formula; symmetry; case; method; remark; a_iso(¹¹⁹Sn) [MHz]; ¹¹⁹Sn dipolar hyperfine coupling T (A∥ = a_iso + 2T) [MHz]
rutile SnO2; P42/mnm; scandium at the tin position (ScSn), charge 0, spin 1/2, about Cs symmetry, nucleus: Sn with 6 O at 2.01 to 2.18 Å, 2.18 Å from the atom with the most spin; PBEsol on HSE06 geometries; the isotropic part lacks core polarization; 132; 3.19